Simulation summary

Within DFT (PBE), an atomically thin sheet of TiMoTe4 (keeping the WMoTe4 lattice) is found to have a work function of 4.6 eV.
Ga8Se7S in P3m1 (+0.5% biaxial strain in the (0001) plane) was studied in PBE+D3(BJ), where its lattice constant a equals 3.770 Å, its lattice constant c equals 31.46 Å, its density equals 4.899 g/cm³, its mean distance to the nearest neighbour equals 2.452 Å, its shortest distance from Ga to its first shell of neighbours equals 2.397 Å and its longest distance from Ga to its first shell of neighbours equals 2.476 Å.